First-principles data

According to r2SCAN+rVV10 shifted to the HSE06 gap, PbSe2 (Pa-3) has a long-wavelength refractive index of 3.23, an ε∞ of 10.5, an index of refraction at 589 nm of 3.18, a direct-transition absorption onset at α = 1 × 10⁴ cm⁻¹ of 1.22 eV, a calculated onset–gap separation (E_onset − E_gap) of 0.30 eV and a direct-transition absorption onset at α = 10 × 10⁴ cm⁻¹ of 1.55 eV.

According to DFT (r2SCAN), Ca2RhAg (P4/mmm) has a 400–700 nm absorption cross section per volume of a sphere in water in the small-particle limit of 33 μm²/μm³ and a 700–1350 nm absorption cross section per volume of a sphere in water in the small-particle limit of 4.6 μm²/μm³.

At the DFT (r2SCAN) level, Ca3YCo8P8 (P4/mmm) shows a modulus of rigidity (G) of 94.8 GPa, an E of 222 GPa, a transverse contraction ratio of 0.17, a ρ of 5.53 g cm⁻³, a B of 109 GPa and an elastic anisotropy (universal index) of 0.44.

At the DFT (r2SCAN) level, CsKCeS3 (C2/c) shows a bandgap (r2SCAN, SOC not included) of 1.30 eV.